First-principles data

Within DFT-PBEsol, a (010) film of TiSi (about 8 Å thick) is found to have a unit-cell parameter a of 3.621 angstrom, a cell length b of 3.791 angstrom, a mean NN distance of 2.623 angstrom and an out-of-plane distance between the outermost atoms of 6.139 angstrom. Lead incorporated on the indium sublattice in AlInO3 (No. 161) (1 in 8) was studied in DFT-PBEsol, where its unit-cell parameter a equals 5.176 angstrom, its c lattice constant equals 13.32 angstrom, its average nearest-neighbor distance at the 6-coordinate dopant site equals 2.336 angstrom and its relative change in mean atomic volume equals 0.883 %. CHfNTi (No. 160) was studied in DFT-PBEsol, where its unit-cell parameter a equals 3.132 angstrom and its c lattice constant equals 30.33 angstrom. MoN3TaW (No. 156) was studied in DFT-PBEsol, where its unit-cell parameter a equals 2.880 angstrom and its c lattice constant equals 8.552 angstrom. Within DFT-PBEsol, copper incorporated on the germanium sublattice in GeRu2Si (No. 123) (1 in 8) is found to have a unit-cell parameter a of 2.941 angstrom, a c lattice constant of 5.936 angstrom, an average nearest-neighbor distance at the 8-coordinate dopant site of 2.614 angstrom and a relative change in mean atomic volume of -0.616 %. As substituting for S (next to 3 Ti) in TiSnS4 (P-3m1) (under -1.2% of biaxial strain in the (0001) plane, 1 in 16) was studied in PBE+D3(BJ), where its unit-cell parameter a equals 3.488 angstrom, its c lattice constant equals 11.19 angstrom, its average nearest-neighbor distance at the 3-coordinate dopant site equals 2.579 angstrom and its relative change in mean atomic volume equals -1.894 %. CHfNNb (No. 123) was studied in DFT-PBE, where its unit-cell parameter a equals 3.185 angstrom, its c lattice constant equals 4.556 angstrom, its mass density equals 10.69 g/cm^3, its mean NN distance equals 2.252 angstrom and its minimum atomic pair distance r_min equals 2.252 angstrom. In4P3Sb (No. 215) was studied in DFT (LDA), where its unit-cell parameter a equals 5.992 angstrom, its mass density equals 5.202 g/cm^3, its mean NN distance equals 2.576 angstrom and its average distance between In and its 4 nearest neighbours equals 2.597 angstrom. Within DFT-PBE, a film, in (111) orientation, of Co (about 8 Å thick) is found to have a unit-cell parameter a of 2.495 angstrom, a mean NN distance of 2.435 angstrom and an out-of-plane distance between the outermost atoms of 6.017 angstrom. As measured, WCo3 (P63/mmc) has a = 5.13 Å (hP8). Within DFT-PBE, D019 WCo3 (P63/mmc) is found to have a unit-cell parameter a of 5.109 angstrom and a c lattice constant of 4.096 angstrom. When Al2Se4Zn (I-4) is measured, the density is 4.37 g/cm³ (direct experimental density, not x-ray). Within DFT (r2SCAN), Al2Se4Zn (No. 5) is found to have a unit-cell parameter a of 7.880 angstrom, a cell length b of 10.89 angstrom, a c lattice constant of 5.571 angstrom, a mass density of 4.276 g/cm^3, a mean NN distance of 2.408 angstrom and an average distance between Zn and its 4 nearest neighbours of 2.469 angstrom. Experiment gives PbSe (Fm-3m) a = 6.147 Å (300 K) and a density of 8.274 g/cm³ (NaCl type, 300 K). Within DFT-PBE, rock-salt PbSe (Fm-3m) is found to have a unit-cell parameter a of 6.218 angstrom, a mass density of 7.906 g/cm^3, a mean NN distance of 3.109 angstrom and an average distance between Se and its 6 nearest neighbours of 3.109 angstrom.